DFT results

| crystal | system | method | remark | result |
|---|---|---|---|---|
| substrate-free TiO2 film (tetragonal rutile, P42/mnm) with (110) orientation and 6 layers of cations | 2×1 cell, bare, doped with 2 Sm for Ti and 1 O vacancy per 38 Å² cell, dopants in the outermost cation layer | one-shot HSE06 on r2SCAN+rVV10 orbitals and geometries | not checked against measurements; includes a lasting rearrangement of the host | solution energy (taking up bixbyite Sm2O3 and giving off rutile TiO2) 0.269 eV per Sm |
| a free-standing (100) film of 6 cation layers cut from polar orthorhombic (Pca21) ZrO2 | polar axis c, 1×2 cell, bare, doped with 2 Sm for Zr and 1 O vacancy per 51 Å² cell, dopants in the second cation layer | r2SCAN+rVV10 | not checked against measurements | Sm solution energy with bixbyite Sm2O3 as source and monoclinic ZrO2 as sink 0.580 eV per Sm; doping-induced change in the vacuum level difference (dopant-side surface minus opposite surface) -0.43 eV |
| isolated slab with 6 metal-atom layers built from bulk P21/c HfO2 in the (-111) orientation | bare, doped with 2 Sm for Hf and 1 O vacancy per 44 Å² cell, dopants in the second cation layer | LDA on r2SCAN+rVV10 geometries | not checked against measurements; includes a move of the O vacancy to the surface | Sm solution energy with bixbyite Sm2O3 as source and monoclinic HfO2 as sink 0.178 eV per Sm; doping-induced change in the vacuum level difference (dopant-side surface minus opposite surface) -0.22 eV |